Calculated properties

PBE0-D3(BJ)//ωB97X-D3(BJ) gives the reactant complex for gas-phase abstraction from SiH2Cl2 by atomic oxygen to give SiHCl2 and OH (spin multiplicity 3) (remark: not checked against measurements) a H_rel (298 K, separated reactants as zero) of -6.5 kJ mol⁻¹.
r²SCAN gives InGaZnO4 (space group R3m) doped with 1.4×10²¹ cm⁻³ Zr on 11.1% of the In sites (crystal with separate Ga and Zn layers, neutral dopants in a periodic supercell, undoped r2SCAN lattice parameters, without SOC) (remark: the same calculation in HSE06 missed its lab check) an optical effective mass along the c axis (undoped host, rigid bands, same electron concentration) of 0.519 m0 and an optical effective mass for E ⊥ c (pure host, rigid bands, equal electron count) of 0.444 m0.
HSE06 ΔSCF gives the mean line of the regular O atoms inside the amorphous HfO2 in a stack of HfO2 on Si(001) with a nitrided SiO2 interfacial layer (remark: one small model of the interface; includes this model's interface dipole) a ΔBE(O 1s) vs. the interior mean of the a-SiO2 on the channel's top surface of -1.16 eV.
a collision-limit estimate on CCSD(T)//PBE0-D3(BJ) gives the gas-phase reaction Mo(O)Et4 → Mo(O)Et3 + Et (remark: not checked against measurements) an upper-bound log10 k(p→∞) at 200 °C, with k in s⁻¹ of 5.0, an upper-bound log10 k(p→∞) at 300 °C, with k in s⁻¹ of 7.8 and an upper-bound log10 k(p→∞) at 400 °C, with k in s⁻¹ of 9.8.
LDA on r2SCAN+rVV10 geometries predicts that a substrate-free HfO2 film 6 cation layers thick, cut parallel to the (001) plane of the monoclinic P21/c crystal (2×1 cell, bare, doped with 1 La for Hf and 1 interstitial H per 53 Å² cell, dopants in the second cation layer) (remark: the same calculation in r2SCAN+rVV10 missed its lab check; includes a lasting rearrangement of the host; includes a move of the H to the surface) has a La segregation energy with respect to the middle of the slab (negative values favour segregation) of -0.768 eV per La.
RPBE ΔSCF on r2SCAN+rVV10 geometries gives an O atom (bonded to C and Ta; one of 5 alike) of gaseous pentamethoxotantalum (Ta(OMe)5) (isolated molecule) (remark: its lab check passed, but lacked some of these elements) an O 1s binding energy (referenced to the vacuum level, calibrated to one measured line) of 536.87 eV and a ΔE_B(O 1s) relative to O bound to 2 H in H2O(g) of -3.03 eV.
harmonic transition-state theory on rev-vdW-DF2 predicts that the reaction H2* → 2 H* on Si-terminated ZrSi2(021) (axes c < a < b) (remark: this method missed its lab check on barriers) has a base-10 logarithm of the forward reaction rate constant in s⁻¹ at 200 °C of 10.5, a base-10 logarithm of the forward reaction rate constant in s⁻¹ at 300 °C of 10.9, a base-10 logarithm of the forward reaction rate constant in s⁻¹ at 400 °C of 11.2, a log10 of the reverse rate coefficient in s⁻¹ per surface site at 300 °C, for unit coverages of the reacting species of 2.4 and a log10 of the reactive sticking coefficient at 300 °C of -3.1.
BEEF-vdW on rev-vdW-DF2 geometries gives an ordered monolayer of the carboxylic acid C7H6O2 (R-COOH → RCOO* + ½ H2, R = phenyl) on bare Cu(100) (3.94 molecules per nm², 2 per cell) (remark: not checked against measurements) a monolayer formation energy per molecule from the uncoated substrate and the vapor (negative values favorable) of -0.90 eV and a substrate workfunction (WF) before SAM deposition of 4.77 eV.
dielectric-dependent r2SCAN hybrid on r2SCAN geometries gives interstitial H at the Si core of the basal 30° Shockley partial in SiC [P63mc] (4H polytype, Burgers vector 1/3⟨1-100⟩, line along ⟨11-20⟩, glide plane (0001), core structure: glide set, with its core atoms paired along the line, one defect per 12.3 Å of line) (remark: the same calculation in r2SCAN missed its lab check in Si) a binding energy to the dislocation in charge state +1 (positive = attractive) of 1.56 eV.
rev-vdW-DF2//r2SCAN+rVV10 predicts that F2 on substrate-free monolayer h-BN (coverage 0.74 × 10¹⁴ cm⁻², molecular state) (remark: not checked against measurements; at best metastable, as a reacted form is lower in r2SCAN+rVV10) has an adsorption energy (negative if bound) of -0.36 eV.
CCSD(T)//PBE0-D3(BJ) gives the gas-phase reaction Ge(vinyl)4 → GeH(vinyl)3 + C2H2 (remark: not checked against measurements) a ΔrH(298 K) of 163.1 kJ mol⁻¹.
harmonic transition-state theory on RPBE//rev-vdW-DF2 gives the F-transfer step from adsorbed BHF2 to the Ir(211) surface, BHF2* → BHF* + F* (remark: only an estimate, as no saddle converged; the reactant is unbound in this method, so this means little) a base-10 logarithm of the forward reaction rate constant in s⁻¹ at 200 °C of 6.7, a base-10 logarithm of the forward reaction rate constant in s⁻¹ at 300 °C of 7.5 and a base-10 logarithm of the forward reaction rate constant in s⁻¹ at 400 °C of 8.1.
transition-state theory on r2SCAN on r2SCAN+rVV10 geometries gives one HCl molecule in SiO2 glass (remark: not checked against measurements; a learned potential made the glass; uncertain by an order of magnitude or more; a real film may be far more permeable) a log10 P (P in mol m⁻¹ s⁻¹ Pa⁻¹, dilute gas, 200 °C, median of 5 cells) of -31.8, a log10 P (P in mol m⁻¹ s⁻¹ Pa⁻¹, dilute gas, 400 °C, median of 5 cells) of -26.8 and a log10 P (P in mol m⁻¹ s⁻¹ Pa⁻¹, dilute gas, 900 °C, median of 5 cells) of -21.7.
r2SCAN+rVV10 predicts that ZB Ga0.75Sc0.25N containing 25% aluminum (cation basis) (zero pressure, one Ga24Sc12Al12N48 SQS) has an effective coordination number of Ga of 4.0, an average bond distance of Ga to its bonded neighbors of 1.959 Å, an effective coordination number of Sc of 4.0, an average bond distance of Sc to its bonded neighbors of 2.069 Å, an effective coordination number of Al of 4.0 and an average bond distance of Al to its bonded neighbors of 1.903 Å.
r2SCAN-D4//ωB97X-D3(BJ) gives the gas-phase dissociative ionization e⁻ + In(OiPr)3 → In(OiPr)2 + OiPr⁺ (rearranged) + 2 e⁻ (remark: not checked against measurements) a thermochemical threshold E_th(0 K) of 8.51 eV.
PBE0-D3(BJ)//ωB97X-D3(BJ) predicts that the gas-phase dissociative ionization e⁻ + SeHEt → SeH⁺ + C2H5 + 2 e⁻ (remark: not checked against measurements) has a thermochemical threshold E_th(0 K) of 12.36 eV.
r2SCAN+rVV10 with PBEsol's Born charges and ε∞ predicts that rutile TiO2 with 4 interstitial H and 1 Ti vacancy in 8 formula units (minimum-energy configuration among those tried, relaxed to σ = 0, SG P1, ideal rutile axes a ≤ b, one domain, 0 K, constant strain) (remark: this method missed its lab check; undoped rutile TiO2 comes out much too soft) has an average total (electronic + ionic) dielectric constant of 71.0, a static k-value in the a direction of 67.7, a b-axis static dielectric constant of 81.9 and a static relative permittivity along the c axis of 63.4.
r2SCAN+rVV10 gives the band of the antisymmetric N-H stretch of weakly hydrogen-bonded NH2 bonded to Si (5 modes per cell) at the reacting site before the step Mo(CO)6 → Mo(CO)5* + CO on β-Si3N4(0001) with 6.0 NH2 and 6.0 NH per nm² (1.5 nm² cell) an average length of the stretching bonds of 1.011 Å, a Cartesian force constant of the bonded pair projected onto the bond axis of 41.8 eV/Å² and a H···N hydrogen-bond length of 2.24 Å.
harmonic transition-state theory on rev-vdW-DF2 predicts that the surface reaction SiH2I2(a) → SiHI2(a) + H(a) on the Si termination of HfSi(210) (unit cell axes b < c < a) (remark: this method missed its lab check on barriers; it probably has a faster way to split) has a base-10 logarithm of the forward reaction rate constant in s⁻¹ at 200 °C of 11.5, a base-10 logarithm of the forward reaction rate constant in s⁻¹ at 300 °C of 11.8, a base-10 logarithm of the forward reaction rate constant in s⁻¹ at 400 °C of 12.0 and a log10 of the reactive sticking coefficient at 300 °C of 0.0.
r²SCAN predicts that missing O atom with 2 H atoms added, near the boundary of amorphous Al2O3 on amorphous InGaZnO4 (within non-crystalline InGaZnO4, 0.7 Å from interface no. 2) (remark: one site in one model; one charge is only metastable; the glass itself may hold the carrier; the passivant doesn't stay bonded at the defect; an unsure charge correction; its depth differs with its charge; the same calculation in HSE06 missed its lab check) has an ε(+4/+2) − E_VBM, a-InGaZnO4 of 1.86 eV.
rev-vdW-DF2 predicts that adsorbed SiI2 on Si-terminated tetragonal WSi2(112) (remark: a pose with a barely broken bond is lower; some starts fell apart, so it may be short-lived) has a shortest Si(adsorbate)–Si(surface) bond length of 2.27 Å, a d(Si_ads–W_surf), shortest of 2.56 Å and a longest intra-adsorbate I-Si bond length of 2.52 Å.
ωB97M-V//ωB97X-D3(BJ) predicts that the gas-phase dissociation RuCp(CO)2⁺ → RuCp(CO) + CO⁺ (remark: not checked against measurements) has a ΔE of dissociation at 0 K of 9.56 eV.
r2SCAN molecular dynamics gives a recoiling Ge atom in germanium (Ge) [Fd-3m, no. 227] (single 9.95 eV recoil event, 4 Ge nearest neighbours, 144-atom supercell at 0 K, initial velocity ~3° from [-1-1-1] and 69° from the vector to one of those neighbours, aimed to miss the Ge atom 4.2 Å ahead by 2.1 Å) a recoil atom kinetic energy after 59.17 fs of 3.48 eV, a recoil atom kinetic energy after 91.11 fs of 1.20 eV, a recoil atom kinetic energy after 134.47 fs of 0.27 eV, a recoil atom kinetic energy after 201.97 fs of 0.55 eV, a recoil atom kinetic energy after 299.47 fs of 0.02 eV and a recoil atom kinetic energy after 449.47 fs of 0.07 eV.
r2SCAN-D4//ωB97X-D3(BJ) gives the gas-phase ion-pair formation e⁻ + InMe3(NH3) → InMe2(NH3)⁺ + CH3⁻ + e⁻ (remark: not checked against measurements) a thermochemical threshold E_th(0 K) of 7.77 eV.
r2SCAN+rVV10 gives the reaction O-H* + MoOCl4 → O-MoOCl3* + HCl (first ligand exchange) on hydroxylated m-HfO2(-111) (2.3 terminal OH nm⁻², 2.3 bridging OH nm⁻²) (1.31 nm² slab cell) a ZPE correction to the activation barrier, relative to the adsorbed state of -0.12 eV, a ZPE(TS) − ZPE(separated reactants) of -0.10 eV, a zero-point vibrational energy (ZPVE) correction to the adsorption energy of the reactant before it reacts of 0.03 eV and a zero-point vibrational energy (ZPVE) correction to the reaction energy between separated reactants and separated products of -0.10 eV.
RPBE//r2SCAN+rVV10 gives the reaction MoF6 → MoF5* + F* on clean TiN(100) (lateral cell area: 1.16 nm²) (remark: not checked against measurements; the path was followed in a higher electronic state) a ΔE_rxn (separated reactants → adsorbed products) of -4.51 eV.
r2SCAN+rVV10 gives the reaction SiH2Cl* + H* → SiH2* + HCl(g) (elimination from an adsorbed fragment; the group's Cl leaves with the other site's H, and its Si atom bonds to that site) at the two atoms of one dimer (Si-SiH2Cl and Si-H) on Si(001)-(2×1) with all other surface sites capped by H (2.36 nm² slab cell) a zero-point correction to the activation barrier, from the start of the path of -0.11 eV and a change in zero-point energy on reaction to the separated products of -0.09 eV.
HSE06-D3(BJ)//r2SCAN+rVV10 gives the reaction H2O(g) → OH* + H* (dissociative adsorption; OH goes to the Si atom and H to the Ge atom) at neighbouring atoms of two dimers in one row (bare Si and bare Ge) on clean silicon (001) surface with a 2×1 reconstruction (2.36 nm² slab cell) (remark: r2SCAN+rVV10 missed its lab check on barriers; the path was followed in a higher electronic state) an E_TS − E(separated reactants) of -0.25 eV and a reverse activation energy of 1.69 eV.
r2SCAN + T-matrix and Boltzmann transport predicts that iron on the zinc site in wurtzite zinc oxide (1 × 10^20 defects per cm^3, each with charge +1 and 5 unpaired electrons, no scattering by free carriers, mean over crystal directions) (remark: this method missed its lab check on dopants that give free carriers; the defect's scattering is probably a little low; leaves out scattering by the defect's spin or reorientation) has a lattice thermal conductivity reduction at room temperature of 7.5 % and a defect contribution to the thermal resistivity at room temperature of 1.7 m K/kW.
HSE06 on r2SCAN geometries gives an In atom (bonded to 6 O; 2.75 Å from the defect) at interstitial H (charge -1; as a hydroxyl; nearest metals Ga at 2.5 Å, Zn at 2.6 Å, Zn at 2.7 Å, In at 2.7 Å and Zn at 2.8 Å) in a-InGaZnO4 (cooling rate 270 K/ps) (remark: such values missed their lab check, which had only other elements; a learned potential made the glass; it may ionize in a larger cell; metals trap two of the electrons, and in HSE06 such forms are almost never as stable as charge +1; includes a lasting rearrangement of the glass) a C_Q(¹¹⁵In) of 212 MHz.
LDA predicts that w-AlN:Sc with Sc at 41.7% of cation sites ((0001) thin film, in-plane biaxial strain -1%, one Al28Sc20N48 quasirandom supercell, homogeneous ferroelectric switching along the path through the planar h-BN-like configuration) (remark: the same calculation in r2SCAN+rVV10 missed its lab check; real films switch at far lower fields) has an intrinsic E_c from the steepest slope of the path (forward) of 17.0 MV/cm and an intrinsic coercive field for backward switching, from the steepest slope of the energy path of 17.3 MV/cm.
ωB97M-V/SMD//B3LYP-D4 with no outer waters gives [Sb(C5H7O2)(OH)2] in water (seesaw, singlet, ligand bound by 2 carbonyl O; ligand, in any protonation state: acetylacetonate) a partial charge on Sb from IAO population analysis of 1.62 e, an intrinsic atomic orbital charge on the acetylacetonate ligand of -0.50 e, an average intrinsic atomic orbital (IAO) charge per OH ligand of -0.56 e and an IAO partial charge of the most positively charged hydrogen atom of 0.395 e.